r2SCAN meta-GGA run on Hf2PbC in P63/mmc finished: ΔEf = -0.72 eV per atom
DFT (PBEsol) run on CdZr in P4/mmm finished: ΔEf = -0.16 eV per atom
r2SCAN+rVV10 run on 211 MAX phase AlTa2C finished: ΔEf = -0.60 eV per atom
r2SCAN+rVV10 run on BeICl in Ima2 finished: ΔEf = -1.15 eV per atom
r2SCAN meta-GGA run on AuSr in Fm-3m finished: ΔEf = -0.71 eV per atom
r2SCAN meta-GGA run on wurtzite cuprous hydride finished: ΔEf = 0.12 eV per atom [experimental value: formation enthalpy 5.1 kcal/mol (298 K)]
r2SCAN+rVV10 run on TlCsI2 in P4/mmm finished: ΔEf = -1.23 eV per atom
DFT-LDA run on Sn2Cs2O3 in Pmmn finished: ΔEf = -1.65 eV per atom
r2SCAN meta-GGA run on LaReN2 in P4/mmm finished: ΔEf = -1.06 eV per atom
r2SCAN+rVV10 run on SmAgS2 in R-3m finished: ΔEf = -1.52 eV per atom
r2SCAN meta-GGA run on tetragonal rubidium calcium trifluoride finished: ΔEf = -3.72 eV per atom
r2SCAN meta-GGA run on LiMoS2 in P-1 finished: ΔEf = -1.14 eV per atom
DFT (PBE) run on CoGe in P-62m finished: ΔEf = -0.22 eV per atom
r2SCAN meta-GGA run on LuPaO4 in P4/mmm finished: ΔEf = -3.98 eV per atom
r2SCAN meta-GGA run on NaYS2 (sodium yttrium sulfide) in R-3m finished: ΔEf = -2.15 eV per atom
r2SCAN meta-GGA run on Nb2SrBaO6 in Fm-3m finished: ΔEf = -3.10 eV per atom
r2SCAN meta-GGA run on CuNa2H4 in I4/mmm finished: ΔEf = -0.10 eV per atom
r2SCAN meta-GGA run on FeTlSe2 in C2/m finished: ΔEf = -0.49 eV per atom
r2SCAN meta-GGA run on Al20Ti36N21 in P3m1 finished: ΔEf = -1.31 eV per atom
r2SCAN meta-GGA run on CdAg2Th in Fm-3m finished: ΔEf = -0.15 eV per atom
r2SCAN+rVV10 run on CdLuCsSe3 in Cmcm finished: ΔEf = -1.56 eV per atom
r2SCAN meta-GGA run on ZnLi2Se2 in P3m1 finished: ΔEf = -1.16 eV per atom
r2SCAN meta-GGA run on NaReN2 in P63/mmc finished: ΔEf = -0.47 eV per atom
r2SCAN meta-GGA run on CsV3O12SeTe in P63 finished: ΔEf = -2.00 eV per atom